First-principles data

compound	symmetry	case	theory	result
Ba3V4O12	#35	-	r2SCAN+U	magnetic moment per atom 0.00 μB per atom
manganese(II) oxide (MnO)	#194	start: HSE06	spin-polarised G0W0@HSE06	HSE06+G0W0 offset of the lowest empty d level above the conduction band minimum 2.91 eV